At the DFT (PBEsol) level, a (10-10)-oriented Co3Ni3W2 surface in R32 (5.8 Å thick film) shows an electron work function of 4.77 eV.